Within r²SCAN+U, Y3VO6 (Cmc21) is found to have a mean phonon frequency (Y) of 191 cm-1, a mean phonon frequency (V) of 276 cm-1 and a mean phonon frequency (O) of 404 cm-1.

AuScS2 (R-3m) was studied in r2SCAN meta-GGA, where its mean phonon frequency (Au) equals 68 cm-1, its mean phonon frequency (Sc) equals 207 cm-1 and its mean phonon frequency (S) equals 266 cm-1.

BaW2TeO9 (P21) was studied in r2SCAN meta-GGA, where its mean phonon frequency (Ba) equals 82 cm-1, its mean phonon frequency (W) equals 188 cm-1, its mean phonon frequency (Te) equals 181 cm-1 and its mean phonon frequency (O) equals 457 cm-1.

Within r2SCAN meta-GGA, Mg3Hf2ZrN6 (C2/m) is found to have a mean phonon frequency (Mg) of 286 cm-1, a mean phonon frequency (Hf) of 154 cm-1, a mean phonon frequency (Zr) of 221 cm-1 and a mean phonon frequency (N) of 500 cm-1.

zircon-type HoAsO4 was studied in r2SCAN meta-GGA, where its mean phonon frequency (Ho) equals 143 cm-1, its mean phonon frequency (As) equals 344 cm-1 and its mean phonon frequency (O) equals 466 cm-1.

cubic perovskite RbNiF3 was studied in r²SCAN+U, where its mean phonon frequency (Rb) equals 109 cm-1, its mean phonon frequency (Ni) equals 225 cm-1 and its mean phonon frequency (F) equals 269 cm-1.

ordered In0.2Ga0.8Sb (R3m) was studied in r²SCAN+rVV10, where its mean phonon frequency (In) equals 124 cm-1, its mean phonon frequency (Ga) equals 161 cm-1 and its mean phonon frequency (Sb) equals 127 cm-1.

SrScAsH2 (Cmcm) was studied in r2SCAN meta-GGA, where its mean phonon frequency equals 456 cm-1, its Debye temperature of the mean phonon frequency equals 875 K, its widest phonon gap equals 403 cm-1, its zero point energy equals 84.9 meV/atom and its isochoric specific heat at 298 K equals 0.402 J/(g K).